Simulation summary

r²SCAN+rVV10 with HSE06 band edges gives nickel diantimonide (010) on dicalcium germanide (011) (remark: this method failed a lab check: a barrier's change between two metals on one substrate) an n-SBH of 0.699 eV and a p-SBH of -0.00444 eV.